Simulation summary

L21 Co2ZrAl, (111) facet, a half-occupied layer of Co termination above Al and, on the other side, a half-occupied layer of Co termination above Zr; r²SCAN; average surface energy of the two slab faces: 2.59 J m⁻²; average of the principal surface stresses (mean of both faces, tension positive): 2.2 N/m
Mg4Rh7P6 (Im-3m), (111) surface, ending in Rh over 3 P and, on the other side, ending in 3 P over Mg4Rh6; r²SCAN; average surface energy of the two slab faces: 1.30 J m⁻²; average of the principal surface stresses (mean of both faces, tension positive): 1.5 N/m
CuFeSe2 (P-42m), (111) surface, ending in CuFe2 over 3 Se and, on the other side, ending in Cu over Se; r²SCAN; average surface energy of the two slab faces: 0.58 J m⁻²; average of the principal surface stresses (mean of both faces, tension positive): 0.1 N/m
Co5Ga (C2/m), (010) surface, ending in 2 Co over 2 Co and, on the other side, ending in CoGa over 2 Co; r²SCAN; average surface energy of the two slab faces: 2.19 J m⁻²; average of the principal surface stresses (mean of both faces, tension positive): 1.9 N/m
La5Si3 (I4/mcm), (112) facet, 2 La termination above La and, on the other side, La termination above 2 La; r²SCAN; average surface energy of the two slab faces: 0.91 J m⁻²; average of the principal surface stresses (mean of both faces, tension positive): 1.2 N/m
LaMg2AuGa (I4mm), (001) facet, La termination above Ga and, on the other side, Au termination above 2 Mg; r²SCAN; average surface energy of the two slab faces: 1.10 J m⁻²; average of the principal surface stresses (mean of both faces, tension positive): 0.1 N/m
Hf3Si (I4/mmm), (101) facet, Hf termination above Hf and Hf and, on the other side, Si termination above Hf; r²SCAN; average surface energy of the two slab faces: 1.87 J m⁻²; average of the principal surface stresses (mean of both faces, tension positive): 2.8 N/m
Cu3SnO4 (Cm), (001) facet, a half-occupied layer of Cu termination above 2 O and, on the other side, a half-occupied layer of Cu termination above O; r²SCAN; average surface energy of the two slab faces: 0.59 J m⁻²; average of the principal surface stresses (mean of both faces, tension positive): -0.1 N/m
ordered Hf0.25Zr0.75Ru (R-3m), (10-11) facet, Zr termination above Ru, Zr, Ru and Hf and, on the other side, Ru termination above Zr, Ru and Hf; r²SCAN; average surface energy of the two slab faces: 2.64 J m⁻²; average of the principal surface stresses (mean of both faces, tension positive): 2.0 N/m
Cu2HgSnTe3S (Cm), (110) facet, a half-occupied layer of Hg termination above Te; r2SCAN+rVV10; average surface energy of the two slab faces: 0.46 J m⁻²; average of the principal surface stresses (mean of both faces, tension positive): 0.2 N/m
MnV3(PO4)4 (Pm), (011) facet, O termination above O, P, 2 O and Mn and, on the other side, O termination above O, P, 2 O and V; r²SCAN; average surface energy of the two slab faces: 0.91 J m⁻²; average of the principal surface stresses (mean of both faces, tension positive): -1.2 N/m
G-phase Ti6Ni7Al16, (100) facet, 4 Al termination above Ti and, on the other side, 4 Al termination above Ti4Ni3; r²SCAN; average surface energy of the two slab faces: 2.12 J m⁻²; average of the principal surface stresses (mean of both faces, tension positive): 1.1 N/m